Si(CH3)3(N(C(CH3)(NCH(CH3)2))(CH(CH3)2)) adsorbed on Cu(111); detailed balance with unit sticking on rev-vdW-DF2 (remark: this method missed its lab check on binding energies); log10 of the desorption rate constant in s⁻¹ (200 °C): 9.2; log10 of the desorption rate constant in s⁻¹ (300 °C): 10.7; log10 of the desorption rate constant in s⁻¹ (400 °C): 11.7
CF2O/Rh(111) adsorption system; detailed balance with unit sticking on r2SCAN+rVV10//rev-vdW-DF2 (remark: the same calculation in rev-vdW-DF2 missed its lab check on binding energies; the slab's lower magnetic state isn't used); log10 of the desorption rate constant in s⁻¹ (200 °C): 8.1; log10 of the desorption rate constant in s⁻¹ (300 °C): 9.7; log10 of the desorption rate constant in s⁻¹ (400 °C): 10.7
HCHO/Ir(111) adsorption system; detailed balance with unit sticking on r2SCAN+rVV10//rev-vdW-DF2 (remark: the same calculation in rev-vdW-DF2 missed its lab check on binding energies; some starts fell apart, so it may be short-lived); log10 of the desorption rate constant in s⁻¹ (200 °C): 4.3; log10 of the desorption rate constant in s⁻¹ (300 °C): 6.6; log10 of the desorption rate constant in s⁻¹ (400 °C): 8.1
SiH4 adsorbate on Mo3Si(110), Si-terminated; detailed balance with unit sticking on RPBE//rev-vdW-DF2 (remark: the same calculation in rev-vdW-DF2 missed its lab check on binding energies); log10 of the desorption rate constant in s⁻¹ (200 °C): 8.0; log10 of the desorption rate constant in s⁻¹ (300 °C): 9.4; log10 of the desorption rate constant in s⁻¹ (400 °C): 10.4